First-principles data

| Crystal | Space group | Case | Functional | Remark | Result |
|---|---|---|---|---|---|
| hexagonal BiTi | P6_3/mmc, #194 | initial space group P63/mmc | LDA | - | electronic density of states near the Fermi level (within about 0.2 eV) 0.954 states/eV per atom |
| Na2PbZn2S4 | C2/m | - | SevenNet-l3i5 (machine-learned potential) | - | formation energy from the elements -0.81 eV/atom |
| orthorhombic Al4InNAs4 | Imm2, #44 | - | SevenNet-0 (machine-learned potential) | - | lowest Γ-point phonon frequency excluding acoustic modes (imaginary reported as negative) 61.01 1/cm |
| LaPtPb2Si | I4mm | -1.2% uniaxial strain along [110] | LAK | - | calculated VBM–CBM gap 0.00 eV |
| triclinic C3H3N3S3 | P-1, #2 | under an applied pressure of 1 GPa | CHGNet 0.3.0+D3(BJ) (machine-learned potential) | without LO-TO splitting | highest optical phonon frequency at Γ 2894 1/cm |
| monoclinic Sc6P2SbAs3 | Cm, #8 | - | r2SCAN+D3(BJ)-ATM | - | electronic density of states near the Fermi level (within about 0.4 eV) 0.150 states/eV per atom |
| tetragonal Pt6CoCr | P4mm, #99 | - | HSE06 | doubtful: it includes the strain energy of another functional's geometry | formation energy from the elements -0.38 eV/atom |
| monoclinic AlZnAgSe3 | Cm, #8 | Cm chemical order, 57% hetero-pairs | revTPSS | doubtful: it includes the strain energy of another functional's geometry | energy relative to the Cm ordering with 71% unlike pairs 10.39 meV/atom |
| monoclinic WPO5 | C2/c, #15 | - | optPBE-vdW | doubtful: it includes the strain energy of another functional's geometry | formation energy from the elements -2.23 eV/atom |
| CuIn5S4Se4 | P-42m | - | PBEsol | - | elastic-constant Debye temperature TD 212.5 K |
| cubic LaAgRb2Cl6 | Fm-3m, #225 | (110) plane strained biaxially by +0.75% | PET-MAD-S 1.6 (machine-learned potential) | - | E_strained − E_unstrained 0.087 meV/atom; average in-plane normal stress (+ tensile, − compressive) 0.128 GPa |
| monoclinic GaIn5NAs5 | Cm, #8 | - | r2SCAN | - | atomic volume 25.0 Å3/atom |
| tetragonal AgIrCoTi | P4_222, #93 | - | N12 | - | net spin moment 0.18 μB per atom |
| CrOCl | - | two-dimensional structure, in-plane uniaxial ε = +1%, ⊥ shortest lattice translation | PBEsol | - | highest spin magnetic moment among all atomic sites 2.405 Bohr magnetons; E_strained − E_unstrained 1.095 meV/atom; in-plane uniaxial stress (+ tensile, − compressive) 1.797 N/m |
| cubic InNiCuMg | F-43m, #216 | - | PBEsol | - | lowest Γ-point phonon frequency excluding acoustic modes (imaginary reported as negative) 117.5 1/cm |
| monoclinic MnCu2SiS3Se | Cm, #8 | - | r2SCAN | - | mean Mn-site bond distance (CN = 4) 2.459 Å |